dimerized silicon (100)-(2×1) with one Si–H bond per dimer atom, reaction Si-H* + Zr(NEtMe)4 → Si-NEtMe* + ZrH(NEtMe)3 (ligand's swap with surface hydrogen), cell area 1.18 nm² by HSE06-D3(BJ)//r²SCAN+rVV10 (remark: not checked against measurements; the saddle covers only part of the step) -> effective barrier with desorption included (largest climb from any state to a later one along the reaction path) 1.37 eV
hydroxylated (101) face of α-cristobalite (SiO₂) bearing 4.9 Q³ silanols per nm², etch step (*O)SiF3 + HCl(g) + NH3(g) → *OH + NH3(g) + SiClF3(g) (HCl breaking the last Si-O back bond, with NH3 as the proton's relay; once the site has reacted with 2 HF), cell area 1.63 nm² by HSE06-D3(BJ)//r²SCAN+rVV10 with a ωB97M-V cluster correction (remark: r2SCAN+rVV10 missed its lab check on barriers; a better way to the gas may need less; a higher saddle may lie on the way; a proton is already shared or passed in the adsorbed state; the saddle covers only a later part of the step) -> effective barrier (largest energy rise from an earlier to a later state along the pathway, including desorption) 2.49 eV
outward diffusion of B at the Cu(100) surface, 1.7 B atoms/nm², from its most stable site 2.15 to 4.3 Å deep to that up to 2.15 Å deep by RPBE on rescaled rev-vdW-DF2 geometries (remark: not checked against measurements; a whole plane shifted sideways, so it may depend on the slab's size) -> overall electronic energy barrier (w/o ZPVE) 0.62 eV
HfF4(100), ligand transfer F* + BBr3 → Br* + BFBr2, which hands Br to a top Hf atom (originally bonded to 6 F), 1.52 nm² cell by r²SCAN+rVV10 (remark: this method missed its lab check on barriers; a lower path may exist; a more strongly bound state lies off this path) -> overall activation energy with desorption included, taken as the largest climb from any state to a later one 0.41 eV